{"formula": "a-GeO2", "case": "reaction Ge-O + HCl → Ge-Cl + H-O of one molecule with one Ge-O bond, breaking one 1.75 Å bond, chosen for its low saddle-point energy, between an attacked Ge with 4 O ligands and a leaving O linking 2 Ge at an angle of 119°", "xc": "r2SCAN+rVV10", "remark": "a learned potential made the glass; the highest of 3 saddles; a higher saddle may lie on the way", "calculated gap of the cell at Γ (at the transition state) [eV]": 3.70}
{"formula": "amorphous SiC:H with a hydrogen content of 42 at.% (simulation cell Si40C44H60)", "case": "reaction Si-C + CH3OH → Si-OCH3 + H-C of one molecule with one Si-C bond, at one 1.88 Å bond picked as typical, with the attacked Si bonded to 3 C and 1 Si, and the leaving C to 2 H and 2 Si at angles of 101°, 113° and 116° to the bond", "xc": "PBE0-D3(BJ) on r2SCAN+rVV10 geometries", "remark": "the glass is a bond-switching model", "calculated gap of the cell at Γ (before the molecule comes) [eV]": 4.57, "calculated gap of the cell at Γ (with the molecule beside it, before it reacts) [eV]": 4.54, "calculated gap of the cell at Γ (at the transition state) [eV]": 4.59, "calculated gap of the cell at Γ (in the product) [eV]": 4.56}